Computed values

Calculations on Ca3SbN (Pm-3m) with r²SCAN yield a shear modulus of 54 GPa and a Young's modulus of 126 GPa.

Calculations on triclinic CoTcSi$_{14}$N$_{32}$ (P$\bar{1}$, no. 2) with r²SCAN yield a shear modulus of 328 GPa and a Young's modulus of 744 GPa.